First-principles data

Within r2SCAN, beta-O$_2$Pt (temperature: 600, doping: 21) is found to have a complexity factor with 10²¹ electrons per cm³ at 600 K of 5.9, a ratio of the best axis's peak power factor with electrons at 600 K to the worst axis's at that doping of 1.1, a complexity factor with 10²¹ holes per cm³ at 600 K of 4.4 and a ratio of the best axis's peak power factor with holes at 600 K to the worst axis's at that doping of 2.1. Within r2SCAN, CoGeTe (#61) (temperature: 600, doping: 21) is found to have a complexity factor with 10²¹ electrons per cm³ at 600 K of 1.3, a ratio of the best axis's peak power factor with electrons at 600 K to the worst axis's at that doping of 14.9, a complexity factor with 10²¹ holes per cm³ at 600 K of 1.3, a ratio of the best axis's peak power factor with holes at 600 K to the worst axis's at that doping of 2.0 and a two-signed Seebeck coefficient at 600 K of 80 μV/K. Within r2SCAN, Ca2FePdH6 (Fm-3m) (temperature: 600, doping: 21) is found to have a complexity factor with 10²¹ electrons per cm³ at 600 K of 3.1, a ratio of the best axis's peak power factor with electrons at 600 K to the worst axis's at that doping of 1.0, a complexity factor with 10²¹ holes per cm³ at 600 K of 12.8 and a ratio of the best axis's peak power factor with holes at 600 K to the worst axis's at that doping of 1.0. Co$_2$Ge$_5$Li$_3$Ni$_3$ScTi$_4$ (#5) (temperature: 600, doping: 21) was studied in r2SCAN, where its complexity factor with 10²¹ electrons per cm³ at 600 K equals 1.1, its ratio of the best axis's peak power factor with electrons at 600 K to the worst axis's at that doping equals 3.5, its complexity factor with 10²¹ holes per cm³ at 600 K equals 2.3 and its ratio of the best axis's peak power factor with holes at 600 K to the worst axis's at that doping equals 1.1.